[N12] Cu2 S4 Ti1 Zn1 (space group I-42m, No. 121): formation enthalpy = -0.68 eV per atom
[LDA] CaNi4S8 (space group R-3m) (remark: doubtful: it includes the strain energy of another functional's geometry): formation enthalpy = -0.64 eV per atom
[PBEsol] Mg1 S5 Se1 Zn5 (space group Cm, No. 8): formation enthalpy = -0.89 eV per atom
[HSE06] Ga4 Mg4 N3 P1 (space group I4mm, No. 107): formation enthalpy = -0.34 eV per atom
[LAK] ordered In0.5Al0.5As0.25Sb0.75 (space group P3m1, No. 156): formation enthalpy = -0.30 eV per atom
[HSE06] Cu1 Pd1 Zn2 (space group P4/mmm, No. 123) (remark: doubtful: it includes the strain energy of another functional's geometry): formation enthalpy = -0.39 eV per atom
[r2SCAN] Bi2 Sn1 Zn1 (space group R3m, No. 160): formation enthalpy = 0.06 eV per atom
[HSE06] Hf1 N3 V1 Zr1 (space group P63mc, No. 186) (remark: doubtful: it includes the strain energy of another functional's geometry): formation enthalpy = -1.42 eV per atom
[vdW-DF2] IrRh2P3I5Cl (space group Cm): formation enthalpy = -0.48 eV per atom
[PBEsol] O6 Ru1 Sr2 Ti1 (space group I4/m, No. 87): formation enthalpy = -2.59 eV per atom
[PBEsol] Ga1 K1 O2 (space group P63/mmc, No. 194): formation enthalpy = -1.77 eV per atom
[PBEsol] La1 Ni1 Sc2 (space group P4mm, No. 99): formation enthalpy = -0.10 eV per atom
[MACE-MPA-0+D3(BJ) (machine-learned potential)] Cl2 I4 P3 Rh3 (space group Cm, No. 8): formation enthalpy = -0.65 eV per atom
[HSE06] MgIr2In (space group Fm-3m) (remark: doubtful: it includes the strain energy of another functional's geometry): formation enthalpy = -0.43 eV per atom
[SevenNet-l3i5 (machine-learned potential)] Heusler TiFe2Sn: formation enthalpy = -0.33 eV per atom
[PBEsol] Cd1 Sc2 Se1 Te3 (space group P1, No. 1): formation enthalpy = -0.82 eV per atom